{"compound": "reaction in water of the H2F3⁻ anion with the silicon nitride model compound SiF3-NHSiH3 to break the Si–N bond", "system": "second alternative to the lowest reaction path found, via an associative mechanism, 3 extra explicit waters, c(etchant) = 1 mol/L", "method": "r2SCAN-D4/SMD//B3LYP-D4", "remark": "this method missed its lab check; rough, as a constrained structure stands in for a saddle; ωB97M-V's Si-N barriers are far below those from measured etch rates", "effective activation Gibbs energy at 25 °C (maximum rise above the lowest preceding minimum, reactants included) [kJ mol⁻¹]": 36.0}
{"compound": "reaction in water of the H2PO4⁻ anion with the silicon nitride model compound Si(NH2)2F-NHSiH3 to break the Si–N bond", "system": "with 3 extra explicit water molecules and 1 M etchant, via an associative route", "method": "ωB97M-V/C-PCM//B3LYP-D4", "remark": "this method missed its lab check; probably overstates the barrier, as another protonated group would leave first; rough, as its top isn't a saddle; B3LYP-D4 and ωB97M-V disagree, so the saddle may be misplaced; ωB97M-V's Si-N barriers are far below those from measured etch rates", "largest free energy barrier at 25 °C measured from the reactants or any preceding on- or off-pathway minimum [kJ mol⁻¹]": 66.6, "log10 of the reaction rate per bond in 1/s from the Eyring equation at 25 °C with 1 M etchant": 1.1}
{"compound": "attack of H2O2 on the Si-N bond of the silicon nitride model cluster Si(OH)3-N(SiH3)2 in aqueous solution, cleaving it with the O-O bond of H2O2 preserved", "system": "with 3 extra explicit water molecules and 1 M etchant, via an associative route", "method": "r2SCAN-D4/SMD//B3LYP-D4", "remark": "this method missed its lab check; ωB97M-V's Si-N barriers are far below those from measured etch rates", "effective activation Gibbs energy at 25 °C (maximum rise above the lowest preceding minimum, reactants included) [kJ mol⁻¹]": 84.8, "log10 of the reaction rate per bond in 1/s from the Eyring equation at 25 °C with 1 M etchant": -2.1}
{"compound": "aqueous cleavage of the Zn-O bond of Zn(OH)(H2O)2-OZn(OH)(H2O)2 (a cluster model of an oxide of In, Ga, Zn or Sn, such as IGZO or ITO) by two HF", "system": "3 more waters included explicitly, 1 mol dm⁻³ etchant with its components already associated, metal first takes up the new ligand", "method": "r2SCAN-D4/SMD//B3LYP-D4", "remark": "this method missed its lab check; the metal has fewer neighbors than in many solids, so may react far more easily than its film; the metal may hold too few waters; ωB97M-V's barriers on metals are below measured ones; forms with a further bridge, which can be much lower, were left out", "effective activation Gibbs energy at 25 °C (maximum rise above the lowest preceding minimum, reactants included) [kJ mol⁻¹]": 37.6, "log10 of the Eyring rate constant per bond (s⁻¹) at 25 °C and 1 M preassociated etchant": 6.2}